Simulation summary

Task: estimate the DFT-PBE result for the (001) surface plane of OsSbSe [P2_1/c] (11.8 Å slab) (remark: doubtful: it includes the strain energy of another functional's geometry).
Answer: γ_surf 1.15 J/m2

Task: estimate the DFT-PBE result for the (010) surface plane of Ni2SiGe [Pmc2_1] (5.8 Å slab).
Answer: γ_surf 1.88 J/m2

Q: What does DFT-PBEsol give for the (101) surface plane of ThCr2Si2-type Rh2BaAs2 (11.5 Å slab)?
A: The γ_surf is 0.94 J/m2.

Task: estimate the DFT (LDA) result for the (101) surface plane of Mo5Ti [P4/mmm] (12.0 Å slab) (remark: doubtful: it includes the strain energy of another functional's geometry).
Answer: γ_surf 3.47 J/m2

Task: estimate the MACE-MPA-0 (machine-learned potential) result for the (10-10) surface of hcp Pb [P63/mmc] (12.0 Å film).
Answer: γ_surf 0.27 J/m2
Measurements on Pb (fcc, Fm-3m) find a mean surface energy of 0.56 J/m².

Task: estimate the DFT-r2SCAN result for the (110) surface plane of L21 SnFeRu2 (8.7 Å slab) (remark: doubtful: it includes the strain energy of another functional's geometry).
Answer: γ_surf 2.01 J/m2

Task: estimate the DFT (LDA) result for the (11-20) surface plane of AlGa3P2As2 [R3m] (9.8 Å slab) (remark: doubtful: it includes the strain energy of another functional's geometry).
Answer: γ_surf 0.91 J/m2

Task: estimate the MACE-MPA-0 (machine-learned potential) result for the (010) surface plane of Ti2N2O [Cmc2_1] (9.1 Å slab).
Answer: γ_surf 1.22 J/m2

Task: estimate the DFT-PBE result for the (11-20) surface plane of PtSrAs [P6_3/mmc] (4.3 Å slab).
Answer: γ_surf 0.71 J/m2

Q: What does DFT-r2SCAN give for the (11-20) surface of HfMoN2 [P-6m2] (7.4 Å film) (remark: doubtful: it includes the strain energy of another functional's geometry)?
A: The γ_surf is 1.62 J/m2.

Q: What does DFT-r2SCAN give for the (010) surface of HfSnO4 [P21/m] (7.0 Å film) (remark: doubtful: it includes the strain energy of another functional's geometry)?
A: The γ_surf is 1.22 J/m2.

Task: estimate the MACE-MPA-0 (machine-learned potential) result for the (010) surface plane of Ga3InAsPSb2 [Cm] (10.5 Å slab).
Answer: γ_surf 0.44 J/m2